Simulation summary

DFT-r2SCAN gives a Zn atom (neighbours O at 1.90, 1.92 and 2.05 Å; nearest metal Zn at 2.88 Å; 2.09 Å from the defect) at an O vacancy with one H 4.0 Å away (charge 0; as H on metal; the missing O was bonded to 2 In and 2 Zn; the metals nearest to the vacant site are Ga at 1.8 Å, In at 2.0 Å, Zn at 2.1 Å, Zn at 2.8 Å and Zn at 3.3 Å) in amorphous In-Ga-Zn oxide (In:Ga:Zn = 1:1:2) (remark: not checked against measurements; a learned potential made the glass; the isotropic part lacks core polarization; this form is never the stable one in HSE06) a ⁶⁷Zn isotropic hyperfine parameter A_iso of 28.3 MHz, a ⁶⁷Zn HFC tensor principal value of least magnitude of 20.5 MHz, a ⁶⁷Zn HFC tensor principal value of intermediate magnitude of 25.3 MHz and a zinc-67 principal hyperfine parameter A of largest magnitude of 39.1 MHz.
HSE06 on r2SCAN geometries predicts that a Zn atom (neighbours O at 1.89, 2.00, 2.00 and 2.11 Å; nearest metal Ga at 3.11 Å; 5.13 Å from the defect) at an O vacancy holding one H (charge 0; as H on metal; the missing O was bonded to 3 Ga; nearest metals Ga at 2.2 Å, Ga at 2.3 Å, Ga at 2.4 Å, Ga at 2.7 Å and Zn at 3.0 Å) in amorphous Ga-Zn oxide (Ga:Zn = 2:1) (remark: not checked against measurements; a learned potential made the glass; the isotropic part lacks core polarization; this form is never the stable one in HSE06) has a ⁶⁷Zn isotropic hyperfine parameter A_iso of 14.5 MHz, a ⁶⁷Zn HFC tensor principal value of least magnitude of 14.1 MHz, a ⁶⁷Zn HFC tensor principal value of intermediate magnitude of 14.3 MHz and a zinc-67 principal hyperfine parameter A of largest magnitude of 15.0 MHz.
DFT-r2SCAN gives a Zn atom (neighbours O at 1.88, 1.92, 1.97 and 2.10 Å; nearest metal Zn at 2.70 Å; 6.42 Å from the defect) at an O vacancy holding one H (charge 0; as H on metal; the missing O was bonded to 1 In and 2 Zn; nearest metals Zn at 1.6 Å, In at 2.1 Å, In at 2.5 Å, Ga at 3.0 Å and Zn at 3.0 Å) in amorphous In-Ga-Zn oxide (In:Ga:Zn = 1:1:4) (remark: not checked against measurements; a learned potential made the glass; the isotropic part lacks core polarization; this form is never the stable one in HSE06) a ⁶⁷Zn isotropic hyperfine parameter A_iso of 6.7 MHz, a ⁶⁷Zn HFC tensor principal value of least magnitude of 5.9 MHz, a ⁶⁷Zn HFC tensor principal value of intermediate magnitude of 6.3 MHz and a zinc-67 principal hyperfine parameter A of largest magnitude of 8.0 MHz.
DFT-r2SCAN predicts that a Zn atom (neighbours O at 2.05, 2.07, 2.15, 2.20 and 2.46 Å; nearest metal Ga at 2.77 Å; 3.36 Å from the defect) at an O vacancy holding one H (charge 0; as H on metal; the missing O was bonded to 2 In and 1 Ga; nearest metals Ga at 1.7 Å, In at 2.0 Å, In at 2.4 Å, Ga at 3.3 Å and Zn at 3.4 Å) in amorphous phase of InGaZnO₄ (3 K/ps quench) (remark: not checked against measurements; a learned potential made the glass; it may ionize in a larger cell; the isotropic part lacks core polarization; this form is never the stable one in HSE06) has a ⁶⁷Zn isotropic hyperfine parameter A_iso of 159 MHz, a ⁶⁷Zn HFC tensor principal value of least magnitude of 150 MHz, a ⁶⁷Zn HFC tensor principal value of intermediate magnitude of 154 MHz and a zinc-67 principal hyperfine parameter A of largest magnitude of 172 MHz.